the gas-phase protolysis Ni(CH2CHCH2)2 + CH3C(O)OH → Ni(CH2CHCH2)(CH3C(O)O) + CH3CHCH2 was studied in transition-state theory with Eckart tunneling on ωB97M-V//ωB97X-D3(BJ) (remark: this method missed its lab check on rates), where its log10 P$_{rxn}$ (per collision, T = 100 °C, high-pressure limit) equals -11.0, its log10 P$_{rxn}$ (per collision, T = 200 °C, high-pressure limit) equals -10.0, its log10 P$_{rxn}$ (per collision, T = 300 °C, high-pressure limit) equals -9.2 and its log10 P$_{rxn}$ (per collision, T = 400 °C, high-pressure limit) equals -8.7.
the gas-phase abstraction pathway from Zn(CH$_3$)$_2$ + Cl to Zn(CH$_2$)(CH$_3$) + HCl was studied in transition-state theory with Eckart tunneling on ωB97M-V//ωB97X-D3(BJ) (remark: overstated, as the saddle lies below the reactants; the pair may be trapped as a complex), where its log10 P$_{rxn}$ (per collision, T = 100 °C, high-pressure limit) equals -0.1, its log10 P$_{rxn}$ (per collision, T = 200 °C, high-pressure limit) equals -0.2, its log10 P$_{rxn}$ (per collision, T = 300 °C, high-pressure limit) equals -0.3 and its log10 P$_{rxn}$ (per collision, T = 400 °C, high-pressure limit) equals -0.4.
MoH$_3$Cl + H$_2$ → MoH$_4$ + HCl (gas-phase protonolysis) was studied in transition-state theory with Eckart tunneling on ωB97M-V//ωB97X-D3(BJ) (remark: this method missed its lab check on rates), where its log10 P$_{rxn}$ (per collision, T = 100 °C, high-pressure limit) equals -21.0, its log10 P$_{rxn}$ (per collision, T = 200 °C, high-pressure limit) equals -16.9, its log10 P$_{rxn}$ (per collision, T = 300 °C, high-pressure limit) equals -14.2 and its log10 P$_{rxn}$ (per collision, T = 400 °C, high-pressure limit) equals -12.3.
the gas-phase protolysis SiH2I2 + H2O2 → SiH2IOOH + HI was studied in transition-state theory with Eckart tunneling on ωB97M-V//ωB97X-D3(BJ) (remark: this method missed its lab check on rates; part of the path wasn't followed, so the barrier may be higher), where its log10 P$_{rxn}$ (per collision, T = 100 °C, high-pressure limit) equals -12.8, its log10 P$_{rxn}$ (per collision, T = 200 °C, high-pressure limit) equals -11.1, its log10 P$_{rxn}$ (per collision, T = 300 °C, high-pressure limit) equals -10.0 and its log10 P$_{rxn}$ (per collision, T = 400 °C, high-pressure limit) equals -9.2.
Within transition-state theory with Eckart tunneling on ωB97M-V//ωB97X-D3(BJ), the gas-phase protolysis Hf(CH3O)2(OH)2 + H2O → Hf(CH3O)(OH)3 + CH3OH (remark: this method missed its lab check on rates; overstated, as the saddle lies below the reactants) is found to have a log10 P$_{rxn}$ (per collision, T = 100 °C, high-pressure limit) of -3.9, a log10 P$_{rxn}$ (per collision, T = 200 °C, high-pressure limit) of -4.2, a log10 P$_{rxn}$ (per collision, T = 300 °C, high-pressure limit) of -4.3 and a log10 P$_{rxn}$ (per collision, T = 400 °C, high-pressure limit) of -4.4.
the gas-phase reaction Sb(N(CH$_3$)$_2$)3 + NH$_2$ → Sb(CH$_3$NCH$_2$)(N(CH$_3$)$_2$)2 + NH$_3$ was studied in transition-state theory with Eckart tunneling on ωB97M-V//ωB97X-D3(BJ), where its log10 P$_{rxn}$ (per collision, T = 100 °C, high-pressure limit) equals -5.8, its log10 P$_{rxn}$ (per collision, T = 200 °C, high-pressure limit) equals -5.4, its log10 P$_{rxn}$ (per collision, T = 300 °C, high-pressure limit) equals -5.2 and its log10 P$_{rxn}$ (per collision, T = 400 °C, high-pressure limit) equals -5.0.
the gas-phase reaction Mo(MeCp)(CO)(NO) + Si(CH3)(OSiH3)3 → Mo(Si(OSiH3)3)(MeCp)(CH3)(CO)(NO) (second reactant: a molecular model of a methyl; surface modeled: a low-k organosilicate) was studied in transition-state theory with Eckart tunneling on ωB97M-V//ωB97X-D3(BJ) (remark: not checked against measurements; part of the path wasn't followed, so the barrier may be higher; overstated, as the saddle lies below the reactants; the pair may be trapped as a complex), where its log10 P$_{rxn}$ (per collision, T = 100 °C, high-pressure limit) equals -6.5, its log10 P$_{rxn}$ (per collision, T = 200 °C, high-pressure limit) equals -6.8, its log10 P$_{rxn}$ (per collision, T = 300 °C, high-pressure limit) equals -6.9 and its log10 P$_{rxn}$ (per collision, T = 400 °C, high-pressure limit) equals -7.0.
Within transition-state theory with Eckart tunneling on ωB97M-V//ωB97X-D3(BJ), the gas-phase ligand exchange PtH2(CH3)Cp + BH3 → PtH3Cp + BH2CH3 (remark: not checked against measurements; a lower saddle may exist; part of the path wasn't followed, so the barrier may be higher) is found to have a log10 P$_{rxn}$ (per collision, T = 100 °C, high-pressure limit) of -13.7, a log10 P$_{rxn}$ (per collision, T = 200 °C, high-pressure limit) of -11.7, a log10 P$_{rxn}$ (per collision, T = 300 °C, high-pressure limit) of -10.4 and a log10 P$_{rxn}$ (per collision, T = 400 °C, high-pressure limit) of -9.4.